DFT results

Q: What does DFT-PBEsol give for MnFe$_2$Ga (Fm$\bar{3}$m, No. 225) (remark: not the ground state)?
A: The density is 8.880 g/cm³, the mean distance to the nearest neighbour is 2.430 Å, the lattice constant a is 5.612 Å and the mean distance from the Ga site to its 8 nearest neighbours is 2.430 Å.

Q: What does DFT-HSE06 give for ZrZn$_2$Ga (Fm$\bar{3}$m, No. 225)?
A: The formation energy is 0.0 eV per atom.

In experiments on WO3 (P21/c), the band gap is 2.7 eV (n-type).
Task: estimate the AM05 result for tetragonal WO3 (P4/ncc) (+3% uniaxial strain along [110]).
Answer: computed band gap 0.4 eV

Task: estimate the DFT-HSE06 result for NbFe5 (F-43m) (at 6 GPa).
Answer: magnetic moment 2.2 μB per atom

Q: What does DFT-PBEsol give for BeGePAs (I2$_1$2$_1$2$_1$, No. 24) (on the lattice of BeSnPAs)?
A: The computed smallest direct gap is 1.167 eV.

Q: What does DFT-r2SCAN give for ScInW$_2$O$_8$ (P$\bar{3}$m1, No. 164) (at 6 GPa) (remark: without LO-TO splitting)?
A: The highest zone-center phonon is 1051 cm⁻¹.

Q: What does r2SCAN+D3(BJ)-ATM give for KNaSbH (P3m1)?
A: The computed smallest direct gap is 1.805 eV.

Task: estimate the DFT-r2SCAN result for MgHfRuCu (F-43m).
Answer: formation energy -0.3 eV per atom

Task: estimate the DFT-PBEsol result for Sn3GeSi6 (R3m).
Answer: formation energy 0.1 eV per atom

Q: What does DFT-HSE06 give for RbAgCdTe2 (I-4m2)?
A: The density is 5.627 g/cm³, the mean distance to the nearest neighbour is 3.102 Å, the lattice constant a is 4.602 Å, the lattice constant c is 15.63 Å and the mean distance from the Ag site to its 4 nearest neighbours is 2.905 Å.

Q: What does DFT-HSE06 give for MgIr$_2$Sn$_2$ (P$\bar{3}$m1, No. 164) (+0.75% biaxial strain in the (11-20) plane)?
A: The lowest optical phonon at the zone centre (negative if imaginary) is 79.92 cm⁻¹.

Q: What does DFT-r2SCAN give for CsAgMgTe$_2$ (I$\bar{4}$m2, No. 119) (+1.5% uniaxial strain along [100]) (remark: without LO-TO splitting)?
A: The highest zone-center phonon is 245 cm⁻¹.

Experiment gives unstrained BiFeO3 (R3c) an ordered moment of 3.8 μB (for Fe, approximate).
Q: What does DFT-PBEsol give for rhombohedral BiFeO3 (R3c) (-1% biaxial strain in the (10-10) plane)?
A: The largest spin moment on one atom is 3.503 μB, the energy relative to the unstrained cell is 0.991 meV/atom and the mean in-plane stress, positive in tension is -1.327 GPa.

Q: What does PBEsol+U give for In2MnZnF6 (Fm-3m) (+2% biaxial strain in the (110) plane)?
A: The magnetic moment is 0.5 μB per atom.

Q: What does revPBE0+SOC give for ThCdNAs (R$\bar{3}$m, No. 166) (+1.5% uniaxial strain along [11-20])?
A: The volume is 21 Å³ per atom.

Q: What does DFT-PBEsol give for La$_2$NiZn (Amm2, No. 38)?
A: The volume is 24 Å³ per atom.

Q: What does DFT-PBEsol give for In$_2$GaAsSb$_2$ (P$\bar{4}$m2, No. 115)?
A: The lowest optical phonon at the zone centre (negative if imaginary) is 32.15 cm⁻¹.

Task: estimate the SevenNet-l3i5 (machine-learned potential) result for AuAg$_3$In$_2$ (Pm, No. 6).
Answer: lowest optical phonon at the zone centre (negative if imaginary) 44.53 cm⁻¹

Q: What does DFT-PBEsol give for NiHf (P21/m) (remark: without LO-TO splitting)?
A: The highest zone-center phonon is 229 cm⁻¹.

Task: estimate the EAM (force field) result for CoMo3 (Immm) (+0.5% uniaxial strain along [001]) (remark: without LO-TO splitting).
Answer: highest zone-center phonon 267 cm⁻¹

Task: estimate the DFT-r2SCAN result for Rb4RuO4 (C2/m) (+1.12% shear strain between [100] and [010]) (remark: without LO-TO splitting).
Answer: highest zone-center phonon 691 cm⁻¹

Q: What does DFT-PBEsol give for CoCu (P6$_3$/mmc, No. 194)?
A: The magnetic moment is 0.8 μB per atom.

As measured, As2Se3 (phase not stated) has a smallest direct gap of 2.2 eV (single crystal, optical absorption and photoconduction).
Task: estimate the HSE06+D3(BJ) result for monoclinic As$_2$Se$_3$ (P2$_1$/c, No. 14).
Answer: computed smallest direct gap 2.016 eV

Task: estimate the HISS result for HfVSi$_2$O$_7$ (C2, No. 5) (at 3 GPa).
Answer: volume 11 Å³ per atom